First-principles data

Task: estimate the r²SCAN+D4 result for Cd2HgCl6 [C2/m].
Answer: minimum splitting between the top two valence bands near the VBM 0.01 eV, effective hole mass mh* along the direction of smallest mass 1.25 m_0, mh* along the heaviest direction 12.9 m_0 and vertical energy spacing from the valence band edge to the next band below 0.13 eV

Task: estimate the r²SCAN+D4 result for tetragonal bismuth(III) oxychloride [P4/nmm].
Answer: minimum splitting between the top two valence bands near the VBM 0.00 eV, effective hole mass mh* along the direction of smallest mass 0.80 m_0, mh* along the heaviest direction 6.24 m_0 and vertical energy spacing from the valence band edge to the next band below 0.31 eV

Task: estimate the r²SCAN+D4 result for CdCl2 (cadmium dichloride) [Pnnm].
Answer: minimum splitting between the top two valence bands near the VBM 0.00 eV, effective hole mass mh* along the direction of smallest mass 0.93 m_0, mh* along the heaviest direction 2.99 m_0 and vertical energy spacing from the valence band edge to the next band below 0.00 eV